{"compound": "(001) silicon with HfO2 over an interlayer of SiO2", "system": "Si dangling bond (backed by two Si and one O) with added Cl (charge 0; 0.2 Å into the Si from the Si/SiO2 interface at the channel's upper face; nearest its centre are Cl at 1.0 Å, Si at 1.0 Å and O at 2.3 Å) in a stack", "method": "PBEsol on HSE06 geometries", "remark": "atoms' shifts narrowly missed their lab check; one small model of the interface", "defect-induced initial-state ΔEB(O 1s) for one atom at a distance of 3.4 Å from the defect center [eV]": -0.01, "defect-induced initial-state ΔEB(Si 2p) for one atom at a distance of 3.6 Å from the defect center [eV]": -0.04, "defect-induced initial-state ΔEB(Si 2p) for one atom at a distance of 3.7 Å from the defect center [eV]": 0.00, "initial-state ΔBE(O 1s) due to the defect (avg. of 2 atoms, 3.8 Å from defect center) [eV]": -0.05, "defect-induced initial-state ΔEB(Si 2p) for one atom at a distance of 3.8 Å from the defect center [eV]": -0.02, "defect-induced initial-state ΔEB(Si 2p) for one atom at a distance of 3.9 Å from the defect center [eV]": 0.13}
{"compound": "SiO2 on (001) silicon", "system": "Si dangling bond (backed by three Si, a model of the Pb1 centre) with added NH2 (charge 0; 0.6 Å into the amorphous SiO2 from the interface; nearest its centre are N at 0.3 Å, H at 1.1 Å and H at 1.1 Å) in a stack", "method": "PBEsol on HSE06 geometries", "remark": "atoms' shifts narrowly missed their lab check; one small model of the interface", "defect-induced initial-state ΔEB(O 1s) for one atom at a distance of 4.0 Å from the defect center [eV]": 0.01, "defect-induced initial-state ΔEB(O 1s) for one atom at a distance of 4.2 Å from the defect center [eV]": 0.03, "defect-induced ΔEB(O 1s) (initial state, one atom 4.3 Å from the defect center, lower of 2 distinct values there) [eV]": -0.07, "initial-state O 1s core-electron binding energy shift (ΔCEBE) induced by the defect on one atom lying 4.3 Å from its centre, the higher in value of 2 classes at that radius [eV]": 0.08, "defect-induced initial-state ΔEB(Si 2p) for one atom at a distance of 4.4 Å from the defect center [eV]": 0.10, "defect-induced initial-state ΔEB(O 1s) for one atom at a distance of 4.5 Å from the defect center [eV]": -0.05}